crystal; space group; case; theory; remark; result
ruthenium monoaluminide; Pm-3m; Ti–Ti solute pair (both atoms on Al lattice sites), isostructural with CsCl, 108 sites per supercell, pair at 3.06 Å with a nominal site separation of 2.98 Å, coordination shells sharing 4 host atoms; r2SCAN meta-GGA; -; "relaxation volume difference ΔΩ_rel (pair minus sum of isolated defects) 0.1 Å^3; largest displacement among the host lattice atoms 0.03 Å; Ti Bader charge 1.46 e; nearest Ti–Ru separation 2.59 Å; distance of the titanium atom from its nominal lattice position 0.04 Å"
nickel; Fm-3m; type A step (close-packed edge, {100}-type riser) between (111) terraces, single-layer height, without reconstruction; DFT (PBEsol); "not checked against measurements; fitted to a few narrow terraces"; step interaction parameter A (E_int/L = A/w² for step length L and terrace width w) 100 meV Å
monoclinic zirconium oxide; -; Te_O center, charge -1, spin 1/2, on the O site with 3 Zr at a mean 2.09 Å, about C1 symmetry, nucleus: Zr with 6 O at 2.11 to 2.26 Å and 1 Te at 2.60 Å, with the most spin; r²SCAN on HSE06 geometries; not checked against measurements; e²qQ/h (⁹¹Zr) -41.3 MHz
amorphous ternary oxide containing indium and gallium in a mole ratio of 1 to 2; -; "O atom (bonded to 2 In and 1 Ga; to 3 In and 1 Ga without the defect; 2.24 Å from the defect) at an O vacancy (charge +2; the missing O was bonded to 2 In and 1 Ga; nearest metals Ga at 2.2 Å, In at 2.5 Å, Ga at 2.5 Å, In at 2.9 Å and In at 3.5 Å)"; LAK on r²SCAN geometries; "such values missed their lab check; a learned potential made the glass"; ¹⁷O quadrupolar coupling constant C_Q 4.20 MHz
hydroxylated α-Al2O3(0001), with 15.3 bridging OH per nm²; -; "reaction O-H* + O-Al(OH)2* → (O)2Al(OH)* + H2O (condensation; following O-H* + AlMe3 → O-AlMe2* + CH4 and then O-AlMe2* + H2O → O-AlMe(OH)* + CH4 and then O-AlMe(OH)* + H2O → O-Al(OH)2* + CH4; the grafted Al is bonded to one O and one OH of the surface), 1.37 nm² cell"; HSE06-D3(BJ)//r²SCAN+rVV10; -; lowest unoccupied orbital energy of the slab on the vacuum scale after the step, once any gaseous product has left -0.89 eV
RhCl(PF3)2 adsorbed on Rh(211) with an Al precoverage of 5.6 nm⁻²; -; 1.78 nm² of surface per periodic cell; RPBE//rev-vdW-DF2; "the same calculation in rev-vdW-DF2 missed its lab check on clean surfaces; an adsorbed state may be short-lived; it may split as it lands"; adsorbate binding energy (negative = attractive) -2.17 eV
otherwise clean InAs(111)B-2×2; -; reaction Cl* → Cl(g) (desorption of a radical) at a surface As adatom, next to an unterminated As atom, 1.92 nm² supercell; r²SCAN+rVV10; not checked against measurements; reaction energy for desorption 1.62 eV
Ag substituting for Cu at the (211) twin boundary in θ-CuAl2; -; area per solute atom of 0.74 nm²; RPBE; not checked against measurements; E_seg,min (from a substitutional site in bulk CuAl2, negative if bound) -0.14 eV